First-principles data

## zinc-blende Si₀.₅Ge₀.₅, pair made of a missing silicon atom and germanium-site phosphorus, an ordered alloy, in its lowest form at each charge
HSE06 results
remark: it may have changed its form; not checked against measurements
change in formation energy at -1% strain under uniaxial stress along [110] in the most favourable orientation (charge +1, Fermi level at the valence band top): -97 meV